Crystal  System  Functional  Remark  Result
bare (0001) face of cobalt  MoOCl4 adsorbed, cell footprint 0.84 nm²  transition-state theory on optB88-vdW//r²SCAN+rVV10  not checked against measurements; the adsorbed molecule has a nearly broken bond  Ea(molecular desorption, 250 °C) in the Arrhenius rate law 3.35 eV; log10 of the first-order rate constant for molecular desorption in s⁻¹ at 150 °C -22.8; log10 of the first-order rate constant for molecular desorption in s⁻¹ at 250 °C -15.1; log10 of the first-order rate constant for molecular desorption in s⁻¹ at 350 °C -10.0; log10 of the first-order rate constant for molecular desorption in s⁻¹ at 450 °C -6.3
the reaction CH3C(N)NCH2O* → CH3C(N)NCHO* + H* on Cu(111)  -  harmonic transition-state theory on r²SCAN+rVV10//rev-vdW-DF2  the same calculation in rev-vdW-DF2 missed its lab check on barriers  log10 k_fwd (s⁻¹) at 200 °C 6.2; log10 k_fwd (s⁻¹) at 300 °C 7.4; log10 k_fwd (s⁻¹) at 400 °C 8.3; log₁₀(k_−1/s⁻¹), reverse step, per site with θ = 1 for each reacting adsorbate, T = 300 °C 2.4